First-principles data

[HSE06] CrSiTe3 (#148), 2D form, 2-layer-thick film: EA = 4.42 eV
[PBE] 1T-HfSe2 (P-3m1), sheet, 2 layers: EA = 5.03 eV
[PBEsol] MgBaSi (#129), (100) facet, film 4.6 angstroms in thickness: EA = 1.64 eV
[PBE] Ge5Si (#44), (010) facet, H-terminated 6.0 Å slab: EA = 3.51 eV
[HSE06@PBE] GaAs, (110) facet, film 22.0 angstroms in thickness: EA = 3.84 eV; vs measured: electron affinity 4.07 eV (single crystal, (110) face, photoelectric threshold minus gap)
[PBE+D3(BJ)] Mo3S4Se2 (#8), 2D form, 2-layer-thick film (remark: doubtful): EA = 3.72 eV
[r2SCANh] TlVO3 (Pbcm), (010) surface, 21.9 Å film: EA = 4.03 eV
[HSE06] FeMgClBr3, 2D form (remark: doubtful): EA = 4.07 eV